H at the Σ27 (115)[1-10] symmetric tilt grain boundary in fcc Cu, most stable interstitial site, one solute atom per 1.00 nm² | r²SCAN (remark: this method missed its lab check) | E_seg relative to an interstitial site in bulk Cu (negative if bound) -0.14 eV